Simulation summary

RbMo₆Se₇ (R-3, #148) by r2SCAN -> total magnetic moment per atom 0.00 μB per atom
monoclinic In<sub>3</sub>AsP<sub>2</sub> (Cc) by r2SCAN+rVV10 -> total magnetic moment per atom 0.00 μB per atom
perovskite LaTiO<sub>3</sub> (Pnma) by r2SCAN+rVV10 -> total magnetic moment per atom 0.00 μB per atom; vs experiment: LaTiO3 (phase not stated): saturation moment per atom 0.0014 μB (polycrystal, 4.2 K, weak ferromagnet, approximate value)
Ag16Cd7Ge8NbTe8Se24 (Cm) by r2SCAN+rVV10 -> total magnetic moment per atom 0.00 μB per atom